We ran PBE on phosphorus at the arsenic position (PAs) in rhombohedral AsBiSiZn (R3m, rhombohedral) (1 in 7) and found that its DOS within ~0.4 eV of EF is 0.075 states/eV per atom.

We ran r²SCAN on a neutral silicon-site vacancy (VSi) (site 5 of 6) in trigonal CSi₃ (P3m1, trigonal) (under -0.5% of biaxial strain in the (0001) plane, 32-atom cell) (remark: doubtful) and found that its DOS within ~0.4 eV of EF is 0.166 states/eV per atom.

When Mo substituting for Nb (3-fold site) in Ta2NbN3 (P3) (1 in 6) is calculated with PBEsol, the DOS within ~0.4 eV of EF is 0.165 states/eV per atom.

When a neutral rhodium-on-aluminum antisite (RhAl) (next to 6 Cu and 2 Rh) in orthorhombic Al₂CuRh (Pmm2, orthorhombic) (24-atom cell) is calculated with PBEsol, the DOS within ~0.4 eV of EF is 0.358 states/eV per atom.

When rhombohedral CNTiV (R3m, rhombohedral) is calculated with PW91, the DOS within ~0.4 eV of EF is 0.423 states/eV per atom.

We ran PBE on titanium at the niobium position (TiNb) in cubic Laves phase Co₂Nb (1 in 8) and found that its DOS within ~0.4 eV of EF is 1.569 states/eV per atom, its spin polarization near the Fermi level is -8.31 %, its total magnetization of the cell is 4.62 μ_B and its largest local spin magnetic moment μ_spin is 0.335 μ_B.

We ran PBE+D3(BJ) on a neutral sulfur-site vacancy (VS) (site 2 of 3) in trigonal ordered HfS₁.₅Te₀.₅ (P3m1, trigonal) (24-atom cell) and found that its DOS within ~0.4 eV of EF is 0.348 states/eV per atom.

When PtAgCuIn (Pmmm) is calculated with LDA, the DOS within ~0.4 eV of EF is 0.363 states/eV per atom.

When a neutral sulfur-site vacancy (VS) (next to 3 Ta) in hexagonal ordered Ta₀.₅Nb₀.₅S₂ (P6₃/mmc, hexagonal) (36-atom cell) is calculated with PBE+D3(BJ), the DOS within ~0.4 eV of EF is 0.503 states/eV per atom.

We ran PBE on a neutral silicon-on-germanium antisite (SiGe) (3-fold site) in trigonal C₃Ge₂Si₄Sn (P3m1, trigonal) (30-atom cell) and found that its DOS within ~0.4 eV of EF is 0.151 states/eV per atom.

When a neutral scandium-site vacancy (VSc) in hexagonal ScSn₃ (P6₃/mmc, hexagonal) (24-atom cell) is calculated with r²SCAN, the DOS within ~0.4 eV of EF is 0.515 states/eV per atom.

When F substituting for N (site 3 of 5) in TaNb4N5 (Amm2) (20% F) is calculated with PBEsol, the DOS within ~0.4 eV of EF is 0.312 states/eV per atom.

When cubic Co₇Ge₆Hf₄ (Im3̄m, cubic) is calculated with r²SCAN, the DOS within ~0.4 eV of EF is 0.395 states/eV per atom.

When bismuth at the germanium position (BiGe) in rhombohedral GeSb₂Te₄ (R3̄m, rhombohedral) (1 in 4) is calculated with r²SCAN, the DOS within ~0.4 eV of EF is 0.428 states/eV per atom.

When rhombohedral ordered In₀.₅Ga₀.₅Te (R3̄m, rhombohedral) is calculated with PBEsol+D3(BJ), the DOS within ~0.4 eV of EF is 0.405 states/eV per atom.

When a (010)-oriented surface of orthorhombic GeNi (Pnma, orthorhombic) (7.0 Å film) is calculated with PBE, the DOS within ~0.4 eV of EF is 0.549 states/eV per atom.

We ran LDA on monoclinic CGe₅Si₅Sn (Pm, monoclinic) and found that its DOS within ~0.4 eV of EF is 0.125 states/eV per atom.

We ran PBEsol on a neutral Ti-on-Hf antisite (site 2 of 2) in Hf2Ti2NbN5 (Cm) (30-atom cell) and found that its DOS within ~0.4 eV of EF is 0.385 states/eV per atom.

When a neutral tin-site vacancy (VSn) in zeta′-Au₅Sn (24-atom cell) is calculated with PBE (remark: doubtful: the k-mesh, or the interpolation on it, may be too coarse), the DOS within ~0.4 eV of EF is 0.346 states/eV per atom.

We ran PBE+D3(BJ) on antimony at the selenium position (SbSe) (site 2 of 4) in trigonal HfMoSe₄ (P3̄m1, trigonal) (12.5% Sb) and found that its DOS within ~0.4 eV of EF is 0.247 states/eV per atom.

When rhombohedral LiO₃W (R3̄c, rhombohedral) is calculated with RPBE, the DOS within ~0.4 eV of EF is 0.278 states/eV per atom.

When a neutral carbon-on-germanium antisite (CGe) in trigonal C₂GeSi₂Sn (P3m1, trigonal) (24-atom cell) is calculated with PBE, the DOS within ~0.4 eV of EF is 0.124 states/eV per atom.

We ran PBE on gallium at the antimony position (GaSb) in geversite (PtSb₂) (1 in 32) and found that its DOS within ~0.4 eV of EF is 0.251 states/eV per atom.

We ran revTPSS on tetragonal CN₃NbTaW₂ (P4mm, tetragonal) and found that its DOS within ~0.4 eV of EF is 0.361 states/eV per atom.

When monoclinic AlB₃GaN₂P₃ (Cm, monoclinic) is calculated with PBEsol, the DOS within ~0.4 eV of EF is 0.126 states/eV per atom.

We ran PBE on face-centered cubic Rh and found that its DOS within ~0.4 eV of EF is 1.450 states/eV per atom.

When cobalt at the nickel position (CoNi) in tetragonal GeNiPd (P4/nmm, tetragonal) (25% Co) is calculated with PBE, the DOS within ~0.4 eV of EF is 0.272 states/eV per atom.

When monoclinic Al₅Ni (P2/m, monoclinic) is calculated with WC, the DOS within ~0.4 eV of EF is 0.369 states/eV per atom.

When VNbSe4 (P-6m2) is calculated with PBE, the DOS within ~0.4 eV of EF is 0.577 states/eV per atom, the spin polarization near the Fermi level is -12.84 % and the largest local spin magnetic moment μ_spin is 1.097 μ_B.

When cubic MnNi₆Pt (Fm3̄m, cubic) is calculated with PBEsol, the DOS within ~0.4 eV of EF is 1.199 states/eV per atom, the spin polarization near the Fermi level is -28.29 % and the largest local spin magnetic moment μ_spin is 3.437 μ_B.

When hexagonal ordered FeGe₀.₅Si₀.₅ (P6̄m2, hexagonal) is calculated with WC, the DOS within ~0.4 eV of EF is 0.795 states/eV per atom, the spin polarization near the Fermi level is -57.73 % and the largest local spin magnetic moment μ_spin is 1.181 μ_B.

When SrAlGa3 (I-4m2) is calculated with PBEsol+D3(BJ), the DOS within ~0.4 eV of EF is 0.282 states/eV per atom.